DFT results

r²SCAN+rVV10 gives a (02-21) slab of CaHf2O6Sr (space group R3) a surface formation energy of 1.73 J m⁻².
r²SCAN gives a (112) slab of CaLi4O (space group I4/mmm) a surface formation energy of 0.54 J m⁻².
r²SCAN predicts that a (101) slab of As5BGe10Ir4Ni12 (space group P1) (ISPIN = 1) has a surface formation energy of 1.24 J m⁻².
r²SCAN gives the (331) surface of Ba2ZnWO6 (space group Fm-3m) a surface formation energy of 1.09 J m⁻².
r²SCAN predicts that a (03-32) slab of GaNb3Si5 (space group P3_121) has a surface formation energy of 2.14 J m⁻².
r²SCAN+rVV10 predicts that the (100) surface of SnSiI8 (space group P213) has a surface formation energy of 0.12 J m⁻².
r²SCAN gives a (110) slab of Be3Te4Zn (space group Pmn2_1) a surface formation energy of 0.36 J m⁻².
r²SCAN+rVV10 predicts that a (001) slab of Ca3Se2Te (space group Immm) has a surface formation energy of 0.50 J m⁻².